First-principles data

crystal & space group & case & functional & result & measured \\
\hline
Co7AuIn4 & P-6m2 & - & DFT (r2SCAN) & volume per atom 15.3 Å³ per atom & - \\
trigonal Sc3NiZn2 & P-3m1, #164 & constrained to the Sc3PtZn2 lattice & DFT (r2SCAN) & average nearest-neighbour interatomic distance 2.844 angstrom; average Ni-site bond length (8 nearest neighbors) 2.849 angstrom & - \\
MoB & I41/amd & -1.5% uniaxial strain along [001] & hybrid DFT (HSE06) & theoretical electronic band gap 0.00 eV & unstrained MoB (α, I41/amd): band gap = 0 eV (metallic, no gap) \\
rhombohedral CdBi2S4 & R-3m, #166 & - & PET-MAD-S 1.6+D3(BJ) (machine-learned potential) & lowest zone-center optical phonon frequency (negative if imaginary) 33.19 cm⁻¹ & - \\
Ag2GeS2Te & Cmc21 & - & TPSSh & theoretical electronic band gap 1.26 eV & - \\
trigonal ZrPt2S3Se3 & P3m1, #156 & - & rVV10 & volume per atom 21.7 Å³ per atom & - \\
ScBiO4 & Cmmm & +0.5% biaxial strain in the (010) plane & DFT (r2SCAN) & volume per atom 13.1 Å³ per atom & - \\
rhombohedral Zn4Hg3Se3Te4 & R3m, #160 & -1% isotropic strain within the (0001) plane & DFT (r2SCAN) & theoretical electronic band gap 0.00 eV & - \\